First-principles data

TaO2 in I41/a, No. 88 by r2SCAN meta-GGA -> nearest neighbours (Ta–O) 1.95 Å
ZnSO4 in Cmcm by r2SCAN meta-GGA -> electron Frohlich coupling 2.69, electron polaron binding 148 meV, electron polaron mass 0.76 m_e, hole Frohlich coupling 5.33, hole polaron binding 307 meV, mean longitudinal polar phonon 53 meV